Calculations on a surface Ir atom (bonded to 9 Ir, and to N of the adsorbate; 0.1 Å above the adsorbate-free surface's top heavy atom) beside the adsorbed product of the step NMe2* → MeN=CH2* + H* (earlier: NMe2 is adsorbed alone) on bare Ir(111) (coverage 0.98 per nm²) with RPBE ΔSCF on r²SCAN+rVV10 geometries (remark: its lab check passed, but had no case like this; the product may have lower forms) yield an E_B(Ir 4f7/2) (E_F = 0, calibrated to one experimental line) of 60.68 eV and an Ir 4f7/2 binding energy shift relative to the substrate peak of -0.12 eV.